Calculated properties

We ran HSE06@PBE on rhombohedral ordered AlP0.5As0.5 (space group R3m) and found that its calculated bandgap is 2.08 eV.
When an isolated sheet of ordered GeSe0.5Te0.5 (under an in-plane biaxial strain of +1.5%) is calculated with rev-vdW-DF2, the electron effective mass is 0.23 m0.